Simulation summary

According to RPBE//rev-vdW-DF2, the SiCl2I adsorbate on the Si termination of hexagonal MoSi2(10-11) (remark: the same calculation in rev-vdW-DF2 missed its lab check; the surface itself rearranges; some starts fell apart, so it may be short-lived) has a formation energy referenced to gas-phase HCl, SiH4, HI and H2 of -1.91 eV.
At the CCSD(T)//ωB97X-D3(BJ) level, the gas-phase dissociation NbF2Cl → NbF2 + Cl (remark: not checked against measurements) shows a bond dissociation energy (BDE) at 0 K of 4.33 eV.
At the transition-state theory on ωB97M-V//r2SCAN+rVV10 level, the etch step (*Si)2(*SiH)SiH + H2O(g) + H2O(g) → (*Si)2SiH(OH) + *SiH2 + H2O(g) (H2O breaking the Si-Si dimer bond, with a second H2O as the proton's relay) on Si(100)-(2×1) slab fully H-capped at the dimers, one H per dimer atom (1.18 nm² surface cell) (remark: r2SCAN+rVV10 missed its lab check on barriers) shows a log10 of the rate constant (s⁻¹) from the adsorbed state at 25 °C of -10.6, a log10 of the rate constant (s⁻¹) from the adsorbed state at 250 °C of -1.8 and a log10 of the rate constant (s⁻¹) from the adsorbed state at 600 °C of 2.7.
At the r2SCAN level, an O atom (bonded to 2 In and 1 Ga; 3.92 Å from the defect) at an O vacancy holding two H (charge 0; as two H on metals; the missing O was bonded to 3 In and 1 Zn; nearest metals In at 1.8 Å, Zn at 2.0 Å, In at 2.2 Å, In at 2.6 Å and Ga at 3.5 Å) in amorphous InGaZnO4 (remark: such values missed their lab check; a learned potential made the glass; includes a lasting rearrangement of the glass) shows a ¹⁷O NMR quadrupolar coupling parameter C_Q of 5.77 MHz and an asymmetry parameter of the nuclear quadrupole interaction of 0.42.
According to ωB97M-V//PBE0-D3(BJ), the gas-phase reaction Ca(iPr-fmd)2 → Ca(iPr-fmd) + iPr-fmd (iPr-fmd: N,N'-diisopropylformamidinato) (remark: not checked against measurements) has a bond strength as the dissociation enthalpy at T = 298 K of 449.8 kJ/mol, a ΔG (298 K, 1 bar) of 389 kJ/mol, a ΔG (500 K, 1 bar) of 344 kJ/mol and a ΔG (700 K, 1 bar) of 300 kJ/mol.
At the PBE0-D3(BJ)//ωB97X-D3(BJ) level, the reactant complex of the gas-phase ligand exchange WCl5 + Zn(C2H5)2 → W(C2H5)Cl4 + Zn(C2H5)Cl (doublet) (remark: not checked against measurements; strong spin-orbit coupling is left out) shows a H − H(separated reactants) at 298 K of -23.1 kJ/mol.
According to r2SCAN, an In atom (bonded to 6 O; 3.32 Å from the defect) at an O vacancy (charge +2; the missing O was bonded to 2 In and 1 Ga; nearest metals In at 2.4 Å, Ga at 2.6 Å, Ga at 2.8 Å, In at 3.0 Å and Ga at 3.2 Å) in non-crystalline In–Ga–Zn oxide with [In]:[Ga]:[Zn] = 1:2:1 (remark: not checked against measurements; a learned potential made the glass; without the cell's charged background, about 0.2 eV higher per unit of positive charge; with the core hole its sign may differ) has an In 1s binding energy shift in the initial-state approximation, relative to the In mean in the pristine film of -0.28 eV and an initial-state contribution to the In 1s binding energy shift, referenced to the same atom with no defect present of -0.12 eV.
At the HSE06 on r2SCAN+rVV10 geometries level, wurtzite GaN with 12.5% Mg and 12.5% Si on the cation sublattice (fully relaxed, one Ga36Mg6Si6N48 SQS, lowest unconstrained polarization switching pathway found for 48 f.u.) (remark: not checked against measurements) shows an energy barrier to polarisation reversal, ΔEb of 89.0 meV per formula unit.
At the ωB97M-V//r2SCAN+rVV10 level, atomic Cl adsorbed on AlN(10-10), with one NH2 on each top Al and one H on each top N (coverage 1.08 per nm²) (remark: not checked against measurements) shows an adsorption energy, negative when adsorption is favourable of -1.15 eV and an adsorption energy relative to ½ Cl2 of 0.10 eV.
At the r2SCAN level, the hydrogen–nitrogen complex (H(i)–N(i)) in wurtzite GaN (charge 0, C1 symmetry, local vibrational mode: the highest of 8, mainly a stretch of N-H) shows a fractional contribution of the defect's hydrogen atom to the kinetic energy of the mode of 0.94, a fraction of the mode's kinetic energy on one N atom 1.02 Å from the defect H atom of 0.06 and an angle of the mode eigenvector to the crystallographic c axis at the defect's hydrogen atom of 85 deg.
At the r2SCAN level, Gd-substituted wurtzite GaN (8.33% cation-site substitution) ((0001) film biaxially strained by -3%, one Ga44Gd4N48 SQS, P reversal in 48 f.u., lowest path found, path unconstrained) (remark: not checked against measurements) shows an energy barrier to polarisation reversal, ΔEb of 101.0 meV per formula unit.
At the rev-vdW-DF2 level, the Co(CO)_ads → Co_ads + CO_ads step on the Al/Co-terminated CoAl(110) surface (remark: the program warned about an electronic state) shows a dTS(Co-C), breaking bond of 2.19 Å, a magnitude of the imaginary frequency at the transition state in the rigid-slab approximation of 54 cm-1, a net adsorbate charge at the transition state from Bader analysis of -0.78 e and a zero-point energy correction to the forward activation energy of -0.01 eV.
According to ωB97M-V//r2SCAN+rVV10, AlCl3 adsorbed on fluorinated bixbyite Y2O3(111), with 3.1 bridging F per nm² (coverage 0.52 per nm², intact) (remark: not checked against measurements) has an adsorption energy relative to ½ Al2Cl6 of -2.97 eV.
According to RPBE on r2SCAN+rVV10 geometries, one Fe atom on free-standing pristine monolayer GaSe (remark: not checked against measurements) has a through-plane migration barrier across the sheet from the deepest site of 2.21 eV.
At the r2SCAN level, an O vacancy holding one H in amorphous In-Ga-Zn oxide (In:Ga:Zn = 1:4:1) (charge 0, with H bonded to Ga at 1.74 Å, Ga at 1.81 Å, and 2.44 Å from the nearest O) (remark: a learned potential made the glass) shows a Bader charge of the hydrogen atom of -0.48 e.
According to CCSD(T)//ωB97X-D3(BJ), gaseous IrOCl (name: chlorooxoiridium) (remark: not checked against measurements; a ground state's spin is unsure) has a negative-ion vertical detachment energy of 2.69 eV.